Simulation summary

compound	space group	theory	formation energy [eV per atom]
AuZn5Rh4Y6	#38	r2SCAN	-0.66